{"formula": "clean rutile SnO₂ (110) surface", "case": "ordered monolayer of the alcohol C18H38O (R-OH → RO* + H*, R = octadecyl, H* on a surface anion), 2.33 molecules per nm², 1 per cell", "xc": "optB88-vdW on rev-vdW-DF2 geometries", "remark": "this kind of calculation missed its lab check; sensitive to the slab's thickness; such changes were mostly too negative", "change in work function on coating (the step in the vacuum level, with no band bending) [eV]": -1.23}
{"formula": "clean rutile TiO₂ (110) surface", "case": "ordered monolayer of the thiol C7H8S (R-SH → RS* + H*, R = benzyl, H* on a surface anion), 5.23 molecules per nm², 2 per cell", "xc": "r2SCAN+rVV10 on rev-vdW-DF2 geometries", "remark": "this kind of calculation missed its lab check; sensitive to the slab's thickness; such changes were mostly too negative; not every molecule is bonded to the surface; protons moved, so the layer isn't quite the equation's product", "change in work function on coating (the step in the vacuum level, with no band bending) [eV]": -1.55}
{"formula": "pristine (110) facet of Nb", "case": "ordered monolayer of the phosphonic acid C4H11O3P (R-PO(OH)2 → RPO3H* + ½ H2, R = butyl), 4.34 molecules per nm², 1 per cell", "xc": "optB88-vdW on rev-vdW-DF2 geometries", "remark": "this kind of calculation missed its lab check; such changes were mostly too negative; noisy by about 0.05 eV", "change in work function on coating [eV]": -2.32}
{"formula": "bare Ir(111)", "case": "ordered monolayer of the thiol C12H23F3S (R-SH → RS* + ½ H2, R = 12,12,12-trifluorododecyl), 3.93 molecules per nm², 1 per cell", "xc": "optB88-vdW on rev-vdW-DF2 geometries", "remark": "this kind of calculation missed its lab check; such changes were mostly too negative; noisy by about 0.05 eV", "change in work function on coating [eV]": -0.79}
{"formula": "bare tetragonal SrTiO3(001), TiO2-ended", "case": "ordered monolayer of the carboxylic acid C11H5F17O2 (R-COOH → RCOO* + H*, R = 1H,1H,2H,2H-perfluorodecyl, H* on a surface anion), 1.65 molecules per nm², 1 per cell", "xc": "r2SCAN+rVV10 on rev-vdW-DF2 geometries", "remark": "this kind of calculation missed its lab check; such changes were mostly too negative", "change in work function on coating (the step in the vacuum level, with no band bending) [eV]": -0.63}
{"formula": "pristine (110) facet of Ta", "case": "ordered monolayer of the phosphonic acid C11H25O4P (R-PO(OH)2 → RPO3H* + ½ H2, R = 11-hydroxyundecyl), 4.35 molecules per nm², 1 per cell", "xc": "BEEF-vdW on rev-vdW-DF2 geometries", "remark": "this kind of calculation missed its lab check; such changes were mostly too negative", "change in work function on coating [eV]": -2.41}
{"formula": "pristine (0001) facet of Co", "case": "ordered monolayer of the carboxylic acid C7HF5O2 (R-COOH → RCOO* + ½ H2, R = pentafluorophenyl), 2.72 molecules per nm², 1 per cell", "xc": "optB88-vdW on rev-vdW-DF2 geometries", "remark": "this kind of calculation missed its lab check; such changes were mostly too negative; noisy by about 0.05 eV", "change in work function on coating [eV]": 0.05}
{"formula": "pristine (110) facet of Cu", "case": "ordered monolayer of the thiol C8H18S (R-SH → RS* + ½ H2, R = octyl), 5.58 molecules per nm², 1 per cell", "xc": "r2SCAN+rVV10 on rev-vdW-DF2 geometries", "remark": "this kind of calculation missed its lab check; without the metal adatoms that real thiolates bind; such changes were mostly too negative; a thicker slab binds a little more weakly", "change in work function on coating [eV]": -0.63}
{"formula": "pristine (111) facet of Rh", "case": "ordered monolayer of the phosphonic acid C12H27O3P (R-PO(OH)2 → RPO3H* + ½ H2, R = dodecyl), 4.6 molecules per nm², 2 per cell", "xc": "r2SCAN+rVV10 on rev-vdW-DF2 geometries", "remark": "this kind of calculation missed its lab check; such changes were mostly too negative", "change in work function on coating [eV]": -1.45}
{"formula": "bare Ru(0001)", "case": "ordered monolayer of the phosphonic acid C18H39O3P (R-PO(OH)2 → RPO3* + H2, R = octadecyl), 3.97 molecules per nm², 1 per cell", "xc": "r2SCAN+rVV10 on rev-vdW-DF2 geometries", "remark": "this kind of calculation missed its lab check; such changes were mostly too negative", "change in work function on coating [eV]": -1.03}
{"formula": "bare (100) surface of TiC", "case": "ordered monolayer of the phosphonic acid C8H19O3P (R-PO(OH)2 → RPO3H* + ½ H2, R = octyl), 4.29 molecules per nm², 2 per cell", "xc": "r2SCAN+rVV10 on rev-vdW-DF2 geometries", "remark": "this kind of calculation missed its lab check; such changes were mostly too negative", "change in work function on coating [eV]": -0.16}
{"formula": "bare Pd(111)", "case": "ordered monolayer of the thiol C12H26S (R-SH → RS* + ½ H2, R = dodecyl), 3.81 molecules per nm², 1 per cell", "xc": "r2SCAN+rVV10 on rev-vdW-DF2 geometries", "remark": "this kind of calculation missed its lab check; r2SCAN+rVV10's magnetism here may be an artefact; such changes were mostly too negative", "change in work function on coating [eV]": -1.53}